Computed values

According to HSE06+D3, C24H14N2O2Se2 (space group P2_1/c) has a calculated bandgap of 1.64 eV.